Computed values

r2SCAN+rVV10 shifted to the HSE06 gap gives C₂₈H₂₆N₂Te₂ [P-1] a coefficient of direct absorption for 589 nm light of 6.2 per μm.
r2SCAN+rVV10 shifted to the HSE06 gap predicts that HoRb₃Sb₂Te₆ [C2/m] has a coefficient of direct absorption for 589 nm light of 11 per μm.
r2SCAN shifted to the HSE06 gap predicts that Fe₈Ba₆S₁₅ [I4/m] has a coefficient of direct absorption for 589 nm light of 13 per μm.
r2SCAN+rVV10 shifted to the HSE06 gap gives KCuUTe3 [Cmcm] a coefficient of direct absorption for 589 nm light of 6.8 per μm.
r2SCAN+rVV10 shifted to the HSE06 gap gives ZrLiKSe₃ [P2₁/m] a coefficient of direct absorption for 589 nm light of 4.2 per μm and a limiting efficiency of a 0.5-micrometre-thick solar cell based on the direct absorption spectrum of 21.5 %.
r2SCAN shifted to the HSE06 gap gives VTiCrS₄ [Cm] a coefficient of direct absorption for 589 nm light of 38 per μm.
r2SCAN shifted to the HSE06 gap gives RbPtS₂O₈ [P-1] a coefficient of direct absorption for 589 nm light of 18 per μm.
r2SCAN shifted to the HSE06 gap gives PtRb₂C₂ [P-3m1] a coefficient of direct absorption for 589 nm light of 24 per μm.
r2SCAN+U shifted to the HSE06 gap predicts that Ni₄CuLa₅Sr₅O₂₀ [P1] has a coefficient of direct absorption for 589 nm light of 23 per μm.
r2SCAN shifted to the HSE06 gap gives ZnBa₂F₈ [C2/m] a coefficient of direct absorption for 589 nm light of 7.4 per μm.
r2SCAN+rVV10 shifted to the HSE06 gap predicts that Zr2BrCl5 [Amm2] has a coefficient of direct absorption for 589 nm light of 26 per μm.
r2SCAN+U shifted to the HSE06 gap gives Fe3V2W(PO4)6 [R3] a coefficient of direct absorption for 589 nm light of 6.8 per μm.